First-principles data

Task: estimate the r2SCAN+rVV10 result for a Ga atom (in C4H10GaO3; bonded to 2 C, and to O of the surface) of the adsorbed product of the step O-GaEt2* + O3 → O-GaEt(CH2CH2-OOOH)* (earlier: GaEt3 binds at O-H and loses Et as C2H6) on (101) surface of α-cristobalite SiO2 with a single-silanol density of 4.9 nm⁻² (θ = 0.61 nm⁻²) (remark: the product may have lower forms).
Answer: bond length d(Ga-C) 1.96 Å, Ga–O bond length to the surface 1.89 Å and height z (z = 0 at the top heavy atom of the adsorbate-free surface) 1.1 Å